{"compound": "Ti₄IrBi₂", "space_group": "I4/mcm", "method": "DFT (r2SCAN)", "field gradient Vzz (Ir) [×10²¹ V/m²]": -10.8, "field gradient's asymmetry (Ir)": 0.23}
{"compound": "Mg₃Pt₄In", "space_group": "I4/mmm", "method": "DFT (r2SCAN)", "field gradient Vzz (Pt) [×10²¹ V/m²]": 16.9, "field gradient's asymmetry (Pt)": 0.12}
{"compound": "La₂Mn₂C₂N", "space_group": "C2/m", "method": "DFT (r2SCAN)", "Curie Weiss temperature [K]": -239}
{"compound": "Os(0001) deposited on SiO₂(111) (α-cristobalite structure)", "method": "r²SCAN+rVV10", "remark": "this method failed a lab check: a work of adhesion's change between two substrates", "work of separation [J/m²]": 0.27, "work of adhesion (at most twice the metal's surface energy) [J/m²]": 0.27, "contact angle [degrees]": 158}